According to r2SCAN, Ac2PtSi3 in P6/mmm has a mean atomic volume of 23.7 Å³ per atom.